Calculated properties

CdFeF4 (space group Cmmm, no. 65), start: HSE06 by G0W0@HSE06 → G0W0 quasiparticle band gap with an HSE06 starting point 4.03 eV, spin-conserving E_g^dir (G0W0/HSE06) 4.05 eV, exchange splitting of the conduction band minimum from G0W0 on top of HSE06 0.00 eV, valence band edge spin splitting (HSE06+G0W0) 0.00 eV
LiNiFe2O4 (space group P1, no. 1), start: HSE06 by G0W0@HSE06 → G0W0 quasiparticle band gap with an HSE06 starting point 0.97 eV, spin-conserving E_g^dir (G0W0/HSE06) 1.06 eV, exchange splitting of the conduction band minimum from G0W0 on top of HSE06 1.57 eV, valence band edge spin splitting (HSE06+G0W0) 2.03 eV
Rb2KFeF6 (space group Fm-3m, no. 225), start: HSE06 by G0W0@HSE06 → G0W0 quasiparticle band gap with an HSE06 starting point 8.48 eV, spin-conserving E_g^dir (G0W0/HSE06) 9.79 eV, exchange splitting of the conduction band minimum from G0W0 on top of HSE06 1.14 eV, valence band edge spin splitting (HSE06+G0W0) 1.50 eV
K2NiFeO4 (space group I-4, no. 82), start: HSE06 by G0W0@HSE06 → G0W0 quasiparticle band gap with an HSE06 starting point 3.40 eV, spin-conserving E_g^dir (G0W0/HSE06) 3.52 eV, exchange splitting of the conduction band minimum from G0W0 on top of HSE06 1.50 eV, valence band edge spin splitting (HSE06+G0W0) 0.68 eV
MnB2O4 (space group I-4, no. 82), start: HSE06 by G0W0@HSE06 → G0W0 quasiparticle band gap with an HSE06 starting point 7.62 eV, spin-conserving E_g^dir (G0W0/HSE06) 8.28 eV, exchange splitting of the conduction band minimum from G0W0 on top of HSE06 0.00 eV, valence band edge spin splitting (HSE06+G0W0) 0.00 eV
Ag3Co2F7 (space group P1, no. 1), start: HSE06 by G0W0@HSE06 → G0W0 quasiparticle band gap with an HSE06 starting point 3.92 eV, spin-conserving E_g^dir (G0W0/HSE06) 3.92 eV, exchange splitting of the conduction band minimum from G0W0 on top of HSE06 0.00 eV, valence band edge spin splitting (HSE06+G0W0) 0.00 eV
ZnNiF4 (space group Cmmm, no. 65), start: HSE06 by G0W0@HSE06 → G0W0 quasiparticle band gap with an HSE06 starting point 7.70 eV, spin-conserving E_g^dir (G0W0/HSE06) 7.74 eV, exchange splitting of the conduction band minimum from G0W0 on top of HSE06 0.00 eV, valence band edge spin splitting (HSE06+G0W0) 0.00 eV